DFT results

crystal; case; theory; remark; vertical +1 → 0 trap level referenced to the VBM of 4H-SiC [eV]; lattice relaxation energy following the vertical +1 → 0 transition [eV]; vertical 0 → +1 trap level referenced to the VBM of 4H-SiC [eV]; lattice relaxation energy following the vertical 0 → +1 transition [eV]; mass-weighted structural difference between the equilibrium geometries in charge states +1 and 0 [amu^½ Å]
substitutional Si at the C site near the interface between SiO2 and the polar faces of 4H-SiC; 1.1 Å deep in 4H-SiC from interface 1, SiO2 on the (0001) Si face, 4-fold Si-coordinated site; HSE06; "one site in one model; this method missed its lab check"; 0.73; 0.57; -0.16; 0.32; 1.9